DFT results

monoclinic HfO2, interstitial Fe, charge -1, spin 1/2, about C1 symmetry, nucleus: O with 3 Hf at 2.05 to 2.15 Å, 2.77 Å from the atom with the most spin by r2SCAN on HSE06 geometries -> ¹⁷O NQCC 0.93 MHz, net unpaired spin inside the atomic Voronoi polyhedron 0.024 electrons
alpha-quartz SiO2 (P3221), Ge on Si's site next to N on O's site, charge +1, spin 1, about C1 symmetry, nucleus: O with 2 Si at 1.58 to 1.64 Å, 2.6 Å from the atom with the most spin by r2SCAN on HSE06 geometries -> ¹⁷O NQCC -4.64 MHz, net unpaired spin inside the atomic Voronoi polyhedron 0.080 electrons